{"formula": "BaRbP", "sg": "P63/mmc", "xc": "MACE-MPA-0 (machine-learned potential)", "formation energy [eV/atom]": -0.62}
{"formula": "PdNiSi2", "sg": "Pmm2", "xc": "BLYP", "volume [Å³/atom]": 14.1}
{"formula": "Ga4S4TeSe", "sg": "Imm2", "xc": "DFT (PBEsol)", "volume [Å³/atom]": 24.7}
{"formula": "AuCa2N", "sg": "R3m", "xc": "optB88-vdW", "remark": "doubtful: it includes the strain energy of another functional's geometry", "formation energy [eV/atom]": -1.13}